Calculated properties

We ran GGA-PBEsol on an isolated Nb adatom at the B-type step (triangular microfacet) on Pd(111) (remark: the same calculation in r2SCAN+rVV10 missed its lab check on metal adatoms; the program warned about an electronic state; one such structure, met by chance) and found that its adsorption energy from the free atom, once it has entered or rearranged the surface is -9.291 eV.
When Zr_1 on Al(110) is calculated with r²SCAN+rVV10 (remark: this method missed its lab check on metal adatoms; one such structure, met by chance), the adsorption energy from the free atom, once it has entered or rearranged the surface is -6.699 eV.